DFT results

PBEsol on rescaled r²SCAN geometries predicts that the Pt_Ni–N_Ni pair (with N off-center) in nickel monosilicide [Pnma] (MnP type structure, 96-site supercell) (remark: not checked against measurements; may include binding to the vacancy beside N; only an order of magnitude, with no vibrational entropy) has a log10 of the equilibrium pairing constant (the pairs' concentration over the product of the lone atoms', all per host atom, in dilute solution at 100 °C) of 4.7 and a log10 of the equilibrium pairing constant (the pairs' concentration over the product of the lone atoms', all per host atom, in dilute solution at 400 °C) of 2.8.